MoSi2-type Au2Al [I4/mmm] (at 12 GPa) was studied in WC, where its mean density of states in a window of roughly ±0.2 eV centred on EF equals 0.227 states/eV per atom and its Fermi velocity averaged over the Fermi surface equals 11.65 10⁵ m/s.